DFT results

PbSn(BO3)2 (space group R-3) / r²SCAN / shear modulus: 50 GPa / Young's modulus: 133 GPa
Be31InPTe31 (space group Cm) / r²SCAN / energy of formation: -0.5 eV per atom
Hf4MoGe3(111) surface (space group I4/mcm) / r²SCAN / work function: 4.1 eV
Tl2Ti5O11(100) surface (space group C2/m) / r2SCAN+U+rVV10 / surface energy: 0.2 J/m²
Sr2Hf3N5 (space group P21/m) / r²SCAN / bulk modulus: 155 GPa
Na2Th8(CN2)5N8(0001) surface (space group R-3m) / G₀W₀@r2SCAN, with the vacuum from r2SCAN / ionisation energy by G0W0 at the most stable face: 2.52 eV / electron affinity by G0W0: -0.54 eV
Hf2Bi2N (space group R-3m) / vdW-DF-cx / energy of formation: -0.9 eV per atom
NbMo2Si6 (space group C222), (001) surface / RPBE / adsorption energy of CO by RPBE: -1.66 eV